{"formula": "Ag3CuAl4", "sg": "P4/mmm", "xc": "PET-OMAD-S (machine-learned potential)", "remark": "without LO-TO splitting", "highest optical phonon frequency at Γ [cm-1]": 393}
{"formula": "Mo2Ru4AgAl", "sg": "R-3m", "xc": "r2SCAN", "remark": "without LO-TO splitting", "highest optical phonon frequency at Γ [cm-1]": 365}
{"formula": "MgVPO2F8", "sg": "Cm", "xc": "PET-OMat-S+D3(BJ) (machine-learned potential)", "remark": "without LO-TO splitting", "highest optical phonon frequency at Γ [cm-1]": 1294}
{"formula": "Ta2MoN3", "sg": "R32", "case": "-1% uniaxial strain along [0001]", "xc": "HISS", "remark": "without LO-TO splitting", "highest optical phonon frequency at Γ [cm-1]": 624}
{"formula": "NaAgGa2Te4", "sg": "I-4", "case": "-1.5% equibiaxial strain in (001)", "xc": "PBEsol", "remark": "without LO-TO splitting", "highest optical phonon frequency at Γ [cm-1]": 204}
{"formula": "In3BP3As", "sg": "Amm2", "xc": "GFN1-xTB (tight binding)", "remark": "without LO-TO splitting", "highest optical phonon frequency at Γ [cm-1]": 503}
{"formula": "Ta2SiC", "sg": "Imm2", "case": "with the lattice vectors of W2SiC", "xc": "HSE06", "remark": "without LO-TO splitting", "highest optical phonon frequency at Γ [cm-1]": 576}
{"formula": "VMn2", "sg": "I4/mmm", "xc": "PBEsol", "remark": "without LO-TO splitting", "highest optical phonon frequency at Γ [cm-1]": 343}